When NaCoCl4 (space group P-1) is calculated with r2SCAN+U shifted to the HSE06 gap, the calculated absorption onset relative to the band gap is 0.04 eV. We ran r2SCAN shifted to the HSE06 gap on CaAg6F12 (space group P-1) and found that its calculated absorption onset relative to the band gap is 0.01 eV, its direct optical absorption onset E_onset at 10 μm⁻¹ is 1.66 eV, its direct absorption coefficient at 589 nm is 35 per μm and its ideal PCE at 0.5 μm absorber thickness (direct transitions only) is 29.9 %. We ran r2SCAN shifted to the HSE06 gap on InVSe3 (space group P21/m, #11) and found that its calculated absorption onset relative to the band gap is 0.11 eV, its direct optical absorption onset E_onset at 10 μm⁻¹ is 1.76 eV, its direct absorption coefficient at 589 nm is 19 per μm and its ideal PCE at 0.5 μm absorber thickness (direct transitions only) is 25.1 %. When Ba3InRh2O9 (space group P63/mmc) is calculated with r2SCAN shifted to the HSE06 gap, the calculated absorption onset relative to the band gap is 0.17 eV, the direct optical absorption onset E_onset at 10 μm⁻¹ is 0.97 eV, the direct absorption coefficient at 589 nm is 16 per μm and the ideal PCE at 0.5 μm absorber thickness (direct transitions only) is 23.7 %. When KMnH2Cl8 (space group P-1, #2) is calculated with r2SCAN+U+rVV10 shifted to the HSE06 gap, the calculated absorption onset relative to the band gap is 0.10 eV, the direct optical absorption onset E_onset at 10 μm⁻¹ is 1.55 eV, the direct absorption coefficient at 589 nm is 11 per μm and the ideal PCE at 0.5 μm absorber thickness (direct transitions only) is 30.4 %. We ran r2SCAN+rVV10 shifted to the HSE06 gap on K3Bi3USe8 (space group R-3m) and found that its calculated absorption onset relative to the band gap is 0.85 eV. We ran r2SCAN+U shifted to the HSE06 gap on TlCeCr2O8 (space group C2/m) and found that its calculated absorption onset relative to the band gap is 2.58 eV, its direct optical absorption onset E_onset at 10 μm⁻¹ is 4.66 eV, its direct absorption coefficient at 589 nm is 0.20 per μm and its ideal PCE at 0.5 μm absorber thickness (direct transitions only) is 2.4 %. We ran r2SCAN shifted to the HSE06 gap on YAg7F12 (space group P-1, #2) and found that its calculated absorption onset relative to the band gap is 0.03 eV, its direct optical absorption onset E_onset at 10 μm⁻¹ is 1.86 eV, its direct absorption coefficient at 589 nm is 24 per μm and its ideal PCE at 0.5 μm absorber thickness (direct transitions only) is 25.5 %. We ran r2SCAN+U+rVV10 shifted to the HSE06 gap on Rb3NaV2Cl9 (space group C2/m, #12) and found that its calculated absorption onset relative to the band gap is 0.00 eV, its direct optical absorption onset E_onset at 10 μm⁻¹ is 0.58 eV, its direct absorption coefficient at 589 nm is 0.00 per μm and its ideal PCE at 0.5 μm absorber thickness (direct transitions only) is 5.2 %.